First-principles data

1. α-cristobalite SiO$_{2}$(101) with 4.9 single Si-OH groups per nm², reaction O-InMe2* + H2O + H2O → O-InMe(OH)* + CH4 + H2O (co-reactant's ligand exchange; following O-H* + InMe3 → O-InMe2* + CH4; the grafted In is bonded to one O and one OH of the surface), surface cell area 1.63 nm²: r²SCAN+rVV10 zero-point correction to the activation barrier (from the adsorbed state) -0.17 eV, zero-point correction to the transition-state energy (relative to the separated reactants) 0.06 eV, zero-point correction to the co-adsorption energy of both molecules before reaction 0.23 eV, zero-point correction to the reaction energy (from the separated reactants to the separated products) 0.02 eV
2. AlHCl$_{2}$ adspecies on the Al termination of RuAl(100): optB88-vdW//rev-vdW-DF2 (remark: the same calculation in rev-vdW-DF2 missed its lab check) adsorption energy (negative if bound) -2.53 eV, formation energy (against Al(s), HCl(g) and H2(g)) -4.44 eV
3. low-density amorphous structure of InGaZnO$_{4}$ at 5.24 grams per cubic centimetre, O atom (neighbours Ga at 1.88 Å (which has 4 O), Ga at 1.92 Å (5 O), In at 2.11 Å (4 O); 3.41 Å from the defect) at an O vacancy (charge 0; the missing O was bonded to 2 In and 2 Zn; nearest metals In at 1.8 Å, In at 2.2 Å, Zn at 2.5 Å and Zn at 2.6 Å): HSE06 ΔSCF on r²SCAN geometries (remark: not checked against measurements; a learned potential made the glass) core-level O 1s binding-energy shift (relative to its element's mean in the defect-free film) -0.16 eV
4. Mo(CH$_{2}$CHCH$_{2}$)(CO)* → Mo(CO)* + CH$_{2}$CHCH$_{2}$* on Mo(321): RPBE//rev-vdW-DF2 (remark: this method puts whole depositions too far uphill) reaction energy (each species adsorbed separately) 0.15 eV
5. 4H-CSi, diffusion of the Sn$_\text{Si}$-V$_\text{Si}$ complex, path: the lowest for long-range travel within one plane, charge 0: HSE (remark: a rival form or path lies close; the supercell may bias an open shell's anisotropy; not checked against measurements) slope of the migration barrier with tensile biaxial strain in the (001) plane -363 meV/%, slope of the migration barrier with tensile strain under uniaxial stress along [100] (minimum over orientations) -212 meV/%, slope of the migration barrier with tensile strain under uniaxial stress along [100] (maximum over orientations) -30 meV/%
6. surface dissociation step CH$_{3}$C(CH)O* + * → CH$_{3}$CCH* + O* on Al/Co-terminated CoAl(110): harmonic transition-state theory on rev-vdW-DF2 (remark: this method missed its lab check on barriers) log10 of the forward rate constant in s⁻¹ (200 °C) 10.1, log10 of the forward rate constant in s⁻¹ (300 °C) 10.6, log10 of the forward rate constant in s⁻¹ (400 °C) 10.9, log10 of the backward rate constant in s⁻¹ (300 °C, per site at unit coverages) 1.1
7. single Mo atom on freestanding pristine monolayer 1T-HfS$_{2}$, as adsorbed: r²SCAN+rVV10 (remark: this method missed its lab check) distance from the sheet's mid-plane 2.19 Å
8. gas-phase dissociative electron attachment e⁻ + SiMe(NH2)3 → Si(NH2)3 + CH3⁻: r²SCAN-D4//ωB97X-D3(BJ) (remark: not checked against measurements) thermochemical threshold energy at 0 K 3.80 eV
9. ScCu2 [I4/mmm], (001) top surface, current in that plane and perpendicular to [100], single crystal with fully diffuse surfaces: r²SCAN + a Boltzmann size-effect model (remark: not checked against measurements; its bulk resistivity comes from a calculation that missed its lab check) square-wire resistivity at 295 K (5 nm wide) 30.2 μΩ cm, square-wire resistivity at 295 K (10 nm wide) 21.0 μΩ cm, square-wire resistivity at 295 K (20 nm wide) 16.3 μΩ cm
10. interstitial Bi atom in OSG (SiCOH) with two methyl groups per three Si atoms, charge state +2, E$_{F}$ at midgap, averaged over the lowest-energy site of each cell: DD-PBE0 on r²SCAN geometries (remark: not checked against measurements; the glass is a bond-switching model) solution energy (against a free Bi atom) 2.24 eV
11. zinc-blende GeSi [F-43m], antimony atom occupying a silicon lattice site, ordered phase of the alloy, minimum-energy defect configuration at each q: DD-r²SCAN (remark: not checked against measurements) isotropic principal value of the elastic dipole (positive if it expands the crystal) (charge +1, Fermi level at the valence band top) 7.4 eV
12. product adduct in the gas-phase ligand-exchange reaction of MoO$_{2}$Cl$_{2}$ with SiH(CH$_{3}$)$_{3}$ to give MoH(O)$_{2}$Cl and SiCl(CH$_{3}$)$_{3}$, singlet spin state: ωB97M-V//ωB97X-D3(BJ) (remark: not checked against measurements) enthalpy at 298 K relative to the separated reactants -18.6 kJ/mol
13. gas-phase oxygen transfer Ru(PhEt) + N2O → RuO(PhEt) + N2, PhEt: ethylbenzene: PW6B95-D3(BJ)//ωB97X-D3(BJ) (ωB97X-V for some structures) (remark: the same calculation in ωB97M-V missed its lab check on activation energies; a lower saddle may exist) activation enthalpy at 298 K (from separated reactants, singlet path) -17.2 kJ/mol
14. AlHf [Cmcm], chlorine interstitial defect: LAK + defect scattering theory (remark: not checked against measurements) residual resistivity in the dilute limit (averaged over directions) 27.7 μΩ cm per at.%
15. gas-phase dissociation Si(NMe2)2(NEtMe)⁻ → Si(NMe2)(NEtMe) + NMe2⁻: ωB97M-V//ωB97X-D3(BJ) (remark: not checked against measurements) dissociation energy at 0 K 2.56 eV
16. clean ruthenium (0001) surface, reaction RuO4 → RuO3* + O* at a full inhibitor layer of 1,2,4-triazole (bound by triazole → C2H3N3*; 3.8 per nm²), less one molecule per cell,, 1.57 nm² surface unit cell: optB88-vdW//r²SCAN+rVV10 (remark: not checked against measurements; from a constrained structure, not a true saddle) transition-state energy (relative to the separated reactants) -4.40 eV, shift of the transition-state energy by the inhibitor (inhibited less uninhibited surface, each at its best site) 0.16 eV